Computed values

Compound, Space group, Case, Theory, Remark, Result, measured
GaAl₅P₂As₄, Cm, "(010) surface, 12.0 Å thick", HSE06@PBE, -, E_vac − E_CBM 4.00 eV, -
SnGe₃C₄, -, 2D sheet, SevenNet-0 (machine-learned potential), -, formation enthalpy 1.23 eV/atom, -
CsTaTe3, P63/mmc, -, DFT-PBEsol, -, lattice parameter a 7.944 Å; lattice parameter c 6.251 Å; mass per unit volume 6.772 g cm⁻³; average nearest-neighbor distance ⟨dNN⟩ 2.997 Å; shortest interatomic distance d_min 2.777 Å, -
MnPdGe, -, "(101̄0)-oriented film, roughly 10 Å in thickness, outermost Pd sites occupied by Hf", DFT (r2SCAN), -, magnetic moment 1.14 μB/atom, -
InGaS₂, R3m, "2D sheet, number of layers: 3", HSE06@PBE, doubtful, E_vac − E_CBM 4.79 eV, -
Cd₃ZnS₂Te₂, Cmm2, "zinc-site gallium (GaZn), substituted fraction x = 1/4", DFT (r2SCAN), -, lattice parameter a 8.642 Å; unit-cell parameter b 8.728 Å; lattice parameter c 6.082 Å; mean dopant–neighbour distance over the 4 closest atoms 2.535 Å; ΔV/V (per-atom volumes) 1.107 %, -
Zn₂STe, R3m, "zinc-site gallium (GaZn) (next to 3 S and 1 Te), Ga doping level: 7.14%", PBE0, "doubtful: the moment doesn't fit the electron count, so bands are partly filled on this k-mesh", calculated maximum bandgap in the neighbourhood of the Fermi energy 0.850 eV; calculated energy gap between occupied and unoccupied states 0.000 eV; total magnetic moment per cell 0.745 μB; largest single-site spin moment (m_max) 0.231 μB, undoped ZnS0.5Te0.5 (alloy): band gap = 2.36 eV
AlGa₃As₃Sb, Pmm2, -, DFT (r2SCAN), -, mass per unit volume 4.995 g cm⁻³; average nearest-neighbor distance ⟨dNN⟩ 2.480 Å; lattice parameter a 4.096 Å; unit-cell parameter b 8.196 Å; lattice parameter c 5.771 Å; average bond length from Al to its 4 closest atoms 2.478 Å, -
α-Zn₃P₂, -, -, DFT-PBEsol, -, lattice parameter a 7.986 Å; lattice parameter c 11.22 Å, "a = 8.1, c = 11.45 Å (tetragonal)"
KH₂OBrCl₂, Pc, -, DFT-PBEsol, doubtful, average electron effective mass 2.22 m0, -
GeSnO₄, Cmmm, -, rigid-ion Morse (force field), -, atomic volume 10.6 Å3/atom, -
TiRuO₄, Cmmm, "(010) surface, 13.3 Å thick", DFT-PBE, -, surface energy σ 0.49 J/m2, -
Bi₂Sb₂Se₃Te₃, Pm, -, PET-OMAD-S+D3(BJ) (machine-learned potential), -, formation enthalpy -0.24 eV/atom, -
rutile GeO₂, -, "(110) surface, 12.7 Å thick", DFT-PBE, -, VBM depth below vacuum 7.87 eV, -
Cs₂PtCl₃F₃, Fmm2, -, PET-MAD-S 1.6 (machine-learned potential), -, atomic volume 26.0 Å3/atom, -
antifluorite Be2B, Fm-3m, "(111) surface, 13.2 Å film", RPBE, doubtful: it includes the strain energy of another functional's geometry, surface energy σ 2.22 J/m2, -
Pb6S5Se, C2/m, "(100) surface, 12.8 Å film", hybrid DFT (HSE06), -, calculated Eg 1.69 eV, -
MgZn3O4, Pmm2, -, DFT (r2SCAN), -, lattice parameter a 3.226 Å; unit-cell parameter b 6.438 Å; lattice parameter c 4.557 Å, -
Cs₅KZnSe₄, Cc, -, DFT-PBEsol, -, calculated Eg 1.52 eV, -
Pb5SSe4, C2/m, "Ga substituting for Pb (site 1 of 3), 1 in 15", DFT-PBEsol, -, substitution energy E_sub 0.87 eV, -
Mo₃CrN₄, P6̄m2, "(112̄0) surface, 7.0 Å thick", DFT-PBEsol, doubtful, electronic DOS in a window of about ±0.2 eV centered on the Fermi energy 0.591 states/eV per atom, -
Ge₃Si₃N₈, R3, "neutral nitrogen self-interstitial (Nᵢ), 28-atom simulation cell", DFT-PBEsol, -, total magnetic moment per cell 1 μB; largest single-site spin moment (m_max) 0.168 μB, -
zinc-blende CdSe, F-43m, "Al substituting for Cd, 1 in 16", DFT-PBE, -, lattice parameter a 6.196 Å; mean dopant–neighbour distance over the 4 closest atoms 2.462 Å; ΔV/V (per-atom volumes) -0.281 %, -
MnNbO₄, Cmmm, -, WC, -, largest single-site spin moment (m_max) 3.353 μB, -
orthorhombic ZrRuP, -, "phosphorus-site arsenic (AsP), substituted fraction x = 1/8", DFT-PBEsol, -, substitution energy E_sub 0.92 eV, -
As₃SbSe₃Te₃, -, 2D sheet, DFT-PBEsol, doubtful, E_vac − E_CBM 4.76 eV, -
HfSn4S10, C2/m, "sheet, 1 layer", DFT (LDA), doubtful: it includes the strain energy of another functional's geometry, formation enthalpy -0.66 eV/atom, -
Bi2S2Se, -, sheet, r²SCAN+D3(BJ), doubtful, E_vac − E_CBM 5.01 eV, -
beta-Si₃N₄, -, "(0001) surface, 4.4 Å thick", HSE06@PBE, -, calculated Eg 2.60 eV, bulk Si3N4 (amorphous): band gap = 5.0 eV (298 K)
Ga₂Al₂P₃As, Cm, "(010) surface, 5.9 Å thick", RPBE, -, E_vac − E_CBM 4.41 eV, -
Li₂Mg, Cmcm, "(100) surface, 4.9 Å thick", r²SCAN+D3(BJ), -, electron work function 2.70 eV, -
low quartz (SiO₂), -, "(0001) surface, 9.1 Å thick", DFT-PBEsol, -, VBM depth below vacuum 8.36 eV, SiO2 (amorphous): ionisation energy = 9.4 eV